First-principles data

Compound  Symmetry  System  Method  Result
MoC  P6$_{3}$mc  -  r2SCAN  average DOS within approximately ±0.2 eV of the Fermi level 0.388 states/eV per atom
GaAl3N4  P3m1  +1.5% biaxial strain in the (0001) plane  revPBE+D3(BJ)  average electron effective mass 0.27 m₀